Computed values

r²SCAN+rVV10 run on bare β-Si₃N₄ (0001) surface, Al atom (bonded to 3 N of the surface) of reacted AlEt3 (split into Al (on N) and 3 × C2H5 (on Si)), 0.67 nm⁻² coverage (remark: the surface is metastable, as it has a lower form; other products may be lower) finished: r(Al_ads–N_surf) = 1.88 Å, height along the surface normal, measured from the adsorbate-free slab's topmost heavy atom = -0.4 Å